Computed values

Calculations on an F atom (bonded to Ir of the surface; one of 3 alike) of reacted ClF3 (split into Cl (on Ir) and 3 × F (on Ir)) on bare Ir(111) (coverage 0.98 per nm²) with r²SCAN+rVV10 (remark: other products may be lower) yield a bond length F-Ir (to the surface) of 1.94 Å and a height above the adsorbate-free surface's top heavy atom of 2.0 Å.